First-principles data

GGA-PBEsol gives NaTlS₃ (Cm) a unit-cell parameter a of 8.643 Å, a b-axis length of 7.011 Å and a cell parameter along the c axis of 4.284 Å.

r²SCAN predicts that vanadium at the Hf position in BaHfS₃ (Cmmm) (1 in 6) has a unit-cell parameter a of 6.919 Å, a b-axis length of 14.49 Å, a cell parameter along the c axis of 4.892 Å, an average distance from the dopant site to its 6 nearest neighbors of 2.420 Å and a relative change in volume per atom of -2.037 %.

r²SCAN gives SnGe₅ (P1) a unit-cell parameter a of 4.117 Å, a b-axis length of 8.247 Å and a cell parameter along the c axis of 9.220 Å.

r²SCAN predicts that Ti2Al5 (I4/mmm) has a unit-cell parameter a of 2.831 Å and a cell parameter along the c axis of 28.20 Å.

r²SCAN predicts that Mo substituting for Zr (site 2 of 2) in SrHfZr2N4 (R3m) (1 in 8) has a unit-cell parameter a of 3.279 Å, a cell parameter along the c axis of 33.41 Å, an average distance from the dopant site to its 6 nearest neighbors of 2.310 Å and a relative change in volume per atom of -0.995 %.

HSE predicts that H at the O position (H_O) (4-fold site) in orthorhombic LaYO₃ (1 in 24) has a unit-cell parameter a of 6.033 Å, a b-axis length of 8.644 Å, a cell parameter along the c axis of 5.860 Å, an average distance from the dopant site to its 4 nearest neighbors of 2.489 Å and a relative change in volume per atom of 0.665 %.

r²SCAN gives Be at the Si position (Be_Si) in Hf₂Si (I4/mcm) (1 in 8) a unit-cell parameter a of 6.546 Å, a cell parameter along the c axis of 5.149 Å, an average distance from the dopant site to its 10 nearest neighbors of 2.718 Å and a relative change in volume per atom of -0.396 %.

r2SCAN+rVV10 predicts that Co at the In position (Co_In) (site 1 of 2) in In₃Te₄ (R3̄m) (1 in 12) has a unit-cell parameter a of 4.248 Å, a cell parameter along the c axis of 40.25 Å, an average distance from the dopant site to its 6 nearest neighbors of 2.653 Å and a relative change in volume per atom of -3.120 %.

r²SCAN gives CsCdCl₂Br (P4/mmm) a unit-cell parameter a of 5.276 Å and a cell parameter along the c axis of 5.518 Å.

r²SCAN gives P at the S position (P_S) (site 2 of 3) in Cd₃Zn₄S₃Te₄ (R3m) (1 in 9) a unit-cell parameter a of 4.207 Å, a cell parameter along the c axis of 74.05 Å, an average distance from the dopant site to its 4 nearest neighbors of 2.476 Å and a relative change in volume per atom of -0.557 %.

GGA-PBEsol predicts that Fe5Pt4Ni (Pmmm) has a unit-cell parameter a of 2.662 Å, a b-axis length of 3.675 Å, a cell parameter along the c axis of 13.22 Å, a crystal density of 14.36 g/cm^3, an average distance from each atom to its closest neighbor of 2.563 Å and a shortest interatomic distance d_min of 2.408 Å.

r²SCAN gives Br substituting for Se in Cu3NbSeTe3 (R3m) (1 in 4) a unit-cell parameter a of 8.295 Å, a cell parameter along the c axis of 10.34 Å, an average distance from the dopant site to its 4 nearest neighbors of 2.666 Å and a relative change in volume per atom of 0.434 %.

r²SCAN predicts that SrMg₈Zn₄ (C2/m) has a unit-cell parameter a of 11.30 Å, a b-axis length of 9.803 Å and a cell parameter along the c axis of 5.621 Å.

HSE predicts that vanadium at the Sn position in SnGeSi₂O₈ (P2) (1 in 4) has a unit-cell parameter a of 4.291 Å, a b-axis length of 5.231 Å, a cell parameter along the c axis of 4.729 Å, an average distance from the dopant site to its 6 nearest neighbors of 1.918 Å and a relative change in volume per atom of -1.436 %.

r²SCAN predicts that RhAl3 (Cmcm) has a unit-cell parameter a of 4.253 Å, a b-axis length of 7.366 Å, a cell parameter along the c axis of 7.740 Å, a crystal density of 5.036 g/cm^3, an average distance from each atom to its closest neighbor of 2.501 Å and an average distance d_avg from Rh to the 11 nearest atoms of 2.654 Å.

r²SCAN predicts that Ba at the La position (Ba_La) (next to 4 La and 12 Pt) in La₃YPt₈ (Cm) (1 in 9) has a unit-cell parameter a of 9.545 Å, a b-axis length of 5.510 Å, a cell parameter along the c axis of 9.547 Å, an average distance from the dopant site to its 16 nearest neighbors of 3.310 Å and a relative change in volume per atom of 0.544 %.

GGA-PBEsol gives hexagonal La2O3 (P-3m1) a unit-cell parameter a of 3.906 Å and a cell parameter along the c axis of 6.040 Å. Experiment gives it a = 3.94, c = 6.14 Å (D5_2 type).

r²SCAN predicts that Na at the Sr position (Na_Sr) in SrCuSeF (P4/nmm) (25% Na) has a unit-cell parameter a of 4.011 Å, a cell parameter along the c axis of 9.004 Å, an average distance from the dopant site to its 4 nearest neighbors of 2.308 Å and a relative change in volume per atom of -0.154 %.

r2SCAN+D3(BJ) gives Sb at the S position (Sb_S) in Se₂S (C2) (1 in 18) a unit-cell parameter a of 7.341 Å, a b-axis length of 4.466 Å, a cell parameter along the c axis of 4.837 Å, an average distance from the dopant site to its 2 nearest neighbors of 2.599 Å and a relative change in volume per atom of -0.056 %.

r²SCAN predicts that Ga at the Zn position (Ga_Zn) (site 1 of 3) in Cu₆Zn₃Sn₃S₈Se₄ (Cm) (1 in 6) has a unit-cell parameter a of 7.815 Å, a b-axis length of 7.812 Å, a cell parameter along the c axis of 16.96 Å, an average distance from the dopant site to its 4 nearest neighbors of 2.335 Å and a relative change in volume per atom of 0.632 %.

r²SCAN gives Ca4Mg3 (R-3) a unit-cell parameter a of 15.09 Å, a cell parameter along the c axis of 7.006 Å, a crystal density of 1.682 g/cm^3, an average distance from each atom to its closest neighbor of 3.438 Å and a shortest interatomic distance d_min of 3.433 Å.

r²SCAN gives In at the Pd position (In_Pd) in Ba₅Pd₂Sn (Fmmm) (1 in 8) a unit-cell parameter a of 12.40 Å, a b-axis length of 12.46 Å, a cell parameter along the c axis of 16.05 Å, a mean nearest-neighbor distance dNN of the dopant site of 2.837 Å and a relative change in volume per atom of 1.905 %.

r²SCAN gives Rb at the Cs position (Rb_Cs) in Cs₂NaFeBr₆ (I4/mmm) (1 in 6) (remark: not the ground state) a unit-cell parameter a of 7.730 Å, a cell parameter along the c axis of 10.93 Å, an average distance from the dopant site to its 12 nearest neighbors of 3.849 Å and a relative change in volume per atom of -0.516 %.

GGA-PBEsol gives a (001) film of MoCoGe (about 14 Å thick (on the ordered crystal's own axes)) a unit-cell parameter a of 3.743 Å, a b-axis length of 6.009 Å, an average distance from each atom to its closest neighbor of 2.387 Å and a height difference Δz between the highest and lowest atoms of 12.78 Å.